| formula | case | functional | remark | result |
|---|---|---|---|---|
| the reaction PH* → H* + P* on Al-terminated RuAl(100) | - | r²SCAN+rVV10//rev-vdW-DF2 | the same calculation in rev-vdW-DF2 missed its lab check | activation barrier from the adsorbed reactant 0.23 eV |
| the reaction Co(CH2CHCH2)* → Co(CH2CHCH)* + H* on Co/Si-terminated CoSi(100) precovered with 15.4 Si per nm² | 1.17 nm² cell | optB88-vdW//rev-vdW-DF2 | the same calculation in rev-vdW-DF2 missed its lab check on clean surfaces' barriers; the surface itself rearranges; the layer rearranges into a higher form than its reference, and a lower one may exist; the barrier may be too low, as DFT didn't follow the whole path | activation barrier from the adsorbed reactant 1.33 eV; reverse activation barrier from the separately adsorbed products 1.18 eV |
| elementary step BH₃* → BH₂* + H* on F-covered Ru(0001) with 11.8 preadsorbed F atoms per nm² | periodic surface cell of 1.02 square nanometres | RPBE//rev-vdW-DF2 | the barrier may be too high, as the path starts above the reactants' lowest state | activation barrier from the adsorbed reactant 1.44 eV; reverse activation barrier from the separately adsorbed products 0.96 eV; energy of the transition state less that on the clean surface, both relative to the gas 2.97 eV |
| the reaction Mo(NH2)Br4* → Mo(HBr)(NH)Br3* on Mo/N-terminated β-Mo2N(001) | - | optB88-vdW//rev-vdW-DF2 | the same calculation in rev-vdW-DF2 missed its lab check | activation barrier from the adsorbed reactant 1.74 eV |
| CHC(C)NCHC(a) → CCHNCC(a) + CH(a) on the nickel (111) surface | - | RPBE//rev-vdW-DF2 | - | activation barrier from the adsorbed reactant 0.69 eV |
| MoCl₂(a) → MoCl(a) + Cl(a) on the Si-terminated (110) face of Mo₃Si | - | optB88-vdW//rev-vdW-DF2 | the same calculation in rev-vdW-DF2 missed its lab check | activation barrier from the adsorbed reactant 0.33 eV |
| the reaction Ti(N(CH3)2)(NH2)(Cp)* → Ti(NH2)(Cp)* + N(CH3)2* on N/Ti-terminated TiN(100) | - | RPBE//rev-vdW-DF2 | - | activation barrier from the adsorbed reactant 1.40 eV |
| *COOH → *CO₂ + *H over Mo(110) | - | RPBE//rev-vdW-DF2 | - | activation barrier from the adsorbed reactant 0.82 eV |
| cleavage of a bond to H in SiH₂OCH(CH₂N(CH₃)₂)(CH₃)* forming SiHOCH(CH₂N(CH₃)₂)(CH₃)* and H* on copper (111) | - | r²SCAN+rVV10//rev-vdW-DF2 | the same calculation in rev-vdW-DF2 missed its lab check | activation barrier from the adsorbed reactant 0.18 eV |
| the reaction Rh(CH2CHCH2)3* → Rh(CH2CHCH2)2* + CH2CHCH2* on Al/Rh-terminated RhAl(110) | - | RPBE//rev-vdW-DF2 | only an estimate, as no saddle converged; the reactant is unbound in this method, so this means little | activation barrier from the adsorbed reactant 0.87 eV |
| the reaction cyclo[CH(SiH)CHCHCHCH]* → (Cp)* + SiH* on Si-terminated C54-TiSi2(111) | - | r²SCAN+rVV10//rev-vdW-DF2 | the same calculation in rev-vdW-DF2 missed its lab check | activation barrier from the adsorbed reactant 0.64 eV |
| reaction Al(dmap)Cl2* → AlCl2* + dmap* on Al-terminated θ-CuAl2(001) | dmap: 1-dimethylamino-2-propoxide | optB88-vdW//rev-vdW-DF2 | the same calculation in rev-vdW-DF2 missed its lab check | activation barrier from the adsorbed reactant 1.68 eV; energy of the transition state relative to the gas-phase reactant -0.29 eV |
| TiHF₃(a) → TiF₃(a) + H(a) on the Al-terminated (110) face of Al₃Ti | - | RPBE//rev-vdW-DF2 | - | activation barrier from the adsorbed reactant 0.83 eV |
| reaction NiCp2* → Ni(cyclo[CCHCHCHCH])(Cp)* + H* on Ni/Si-terminated NiSi(111) precovered with 2.6 H per nm² | periodic surface cell of 1.54 square nanometres | rev-vdW-DF2 | this method missed its lab check on clean surfaces' barriers | activation barrier from the adsorbed reactant 1.04 eV; energy of the transition state less that on the clean surface, both relative to the gas 0.43 eV |
| reaction Ru(acac)(CO)* → Ru(CO)* + acac* on Ru/Si-terminated CsCl-type RuSi(110) | acac: acetylacetonate | optB88-vdW//rev-vdW-DF2 | the same calculation in rev-vdW-DF2 missed its lab check | activation barrier from the adsorbed reactant 0.97 eV |
| the reaction TaNI2* → TaNI* + I* on N-terminated ε-TaN(10-11) | - | RPBE//rev-vdW-DF2 | an earlier saddle may be higher | activation barrier from the adsorbed reactant 0.19 eV |